Ir_Ga in gallium(III) phosphide was studied in r²SCAN, where its distance from the Ir atom to its nearest neighbour, P (charge +2) equals 2.29 Å, its displacement of the Ir atom from the lattice site (charge +2) equals 0.06 Å, its distance from the Ir atom to its nearest neighbour, P (charge +1) equals 2.29 Å, its displacement of the Ir atom from the lattice site (charge +1) equals 0.04 Å, its distance from the Ir atom to its nearest neighbour, P (charge 0) equals 2.27 Å and its displacement of the Ir atom from the lattice site (charge 0) equals 0.19 Å.
Ir_Al in B3 aluminium phosphide was studied in r²SCAN, where its distance from the Ir atom to its nearest neighbour, P (charge +2) equals 2.29 Å, its displacement of the Ir atom from the lattice site (charge +2) equals 0.04 Å, its distance from the Ir atom to its nearest neighbour, P (charge +1) equals 2.31 Å and its displacement of the Ir atom from the lattice site (charge +1) equals 0.05 Å.
Within DD-RSH-CAM, Ir_Al in InAlP2 (space group P-4m2) is found to have a distance from the Ir atom to its nearest neighbour, P (charge +2) of 2.26 Å, a displacement of the Ir atom from the lattice site (charge +2) of 0.00 Å, a distance from the Ir atom to its nearest neighbour, P (charge +1) of 2.28 Å, a displacement of the Ir atom from the lattice site (charge +1) of 0.11 Å, a distance from the Ir atom to its nearest neighbour, P (charge 0) of 2.30 Å and a displacement of the Ir atom from the lattice site (charge 0) of 0.25 Å.
Ir_Al in InAl3P4 (space group P-43m) (ordered alloy) was studied in r²SCAN (remark: this charge state isn't settled), where its distance from the Ir atom to its nearest neighbour, P (charge 0) equals 2.31 Å, its displacement of the Ir atom from the lattice site (charge 0) equals 0.07 Å, its distance from the Ir atom to its nearest neighbour, P (charge -1) equals 2.32 Å, its displacement of the Ir atom from the lattice site (charge -1) equals 0.11 Å, its distance from the Ir atom to its nearest neighbour, P (charge -2) equals 2.32 Å and its displacement of the Ir atom from the lattice site (charge -2) equals 0.09 Å.